Crystal & System & Functional & Remark & Result \\
\hline
bare α-quartz SiO2(0001), closed by siloxane bridges & reaction GaMe3 → GaMe2* + Me* (dissociative adsorption), 1.44 nm² cell & r²SCAN+rVV10 & one edge is a state of the slab's back & vacuum-referenced highest occupied level of the unreacted slab -8.78 eV; slab LUMO energy relative to vacuum before the reaction step -2.26 eV \\
hydroxylated monoclinic HfO2(-111) surface (2.3 terminal OH/nm², 2.3 bridging OH/nm²) & C atom (in C9H17N2Zr; bonded to H, 2 C and Zr; one of 5 alike) of the adsorbed product of the step O-H* + ZrCp(NMe2)3 → O-Zr(C5H5)(NMe2)2* + HNMe2, adsorption density 0.76 nm⁻² & PBEsol ΔSCF on r²SCAN+rVV10 geometries & its lab check passed, but had no case like this; the product may have lower forms & E_B(C 1s) (adsorbate-free surface E_vac = 0, calibrated to one experimental line) 289.68 eV \\